First-principles data

Calculations on LaRu2Si2N (I4/mmm) with r2SCAN yield a unit-cell edge length a of 4.104 Å, a c-axis lattice parameter of 11.42 Å, a volumetric mass density of 7.101 g/cm^3, a mean nearest-neighbor separation of 2.131 Å, a shortest bond length from Si to its first coordination sphere of 1.735 Å and a first-shell Si bond distance (max.) of 1.735 Å.
Calculations on NbPt3 (P4/mmm) (at the lattice parameters of MoPt3) with r2SCAN yield a calculated band-gap energy of 0.0 eV.
Calculations on TiMnTe4 (P-3m1) (under 2 GPa pressure) with rVV10 yield a lowest optical-branch frequency at the BZ center (negative for an imaginary mode) of 31.58 1/cm.
Calculations on ZrNb2TaS8 (P3m1) with rVV10 yield a lowest optical-branch frequency at the BZ center (negative for an imaginary mode) of 12.39 1/cm.